Computed values

With SevenNet-l3i5 (machine-learned potential), we obtain for orthorhombic CuInO₂ (Pna2₁) a relative energy E_rel (reference: P4mm structure) of -171.3 meV per atom. With DFT-r2SCAN, we obtain for orthorhombic Ca₄Cr₂O₇ (Cmce) a net magnetization of 0.00 μB per atom. Calculations on hexagonal AlAs (P6₃/mmc) with rev-vdW-DF2 yield a density of 3.115 g/cm³, a mean nearest-neighbour (NN) spacing of 2.364 angstrom, a lattice parameter a of 4.095 angstrom, a lattice parameter c of 7.481 angstrom and a mean Al-site bond distance (CN = 3) of 2.364 angstrom. Experiment gives AlAs (zincblende, F-43m) a density of 3.76 g/cm³ (calculated from lattice parameter). Calculations on rhombohedral In₂GaAlO₆ (R3) (+1.6% (0001) biaxial strain) with SevenNet-0 (machine-learned potential) yield a volume per atom of 11.3 Å³/atom. Calculations on C54-TiSi₂ (-1% (001) biaxial strain) with DFT (LDA) yield a distance from titanium to the furthest atom in its first coordination sphere of 2.708 angstrom and a strain component in the direction normal to (001) of 0.286 %. With DFT-PBE, we obtain for CsCl-type NiMn (-2% (001) biaxial strain) a frequency of the lowest Γ-point optical mode (negative values denote imaginary frequencies) of 235.3 cm^-1. Calculations on trigonal Ta₃Nb₃C₂N₄ (P-3m1) with DFT-PBEsol yield a volume per atom of 10.7 Å³/atom. With optB86b-vdW, we obtain for tetragonal Hf₂N₂O (I4/mmm) (remark: doubtful) a hole effective mass (harmonic mean over directions) of 0.599 m_e.